Simulation summary

| Formula | Symmetry | Method | Mean electron effective mass [m_e] |
|---|---|---|---|
| tetragonal SnIn2ZnSb4 | I-42m | HSE06 with spin-orbit coupling where it matters, over all directions | 0.02 |
| B3 beryllium selenide | - | r2SCAN+rVV10, without spin-orbit coupling, over all directions | 0.35 |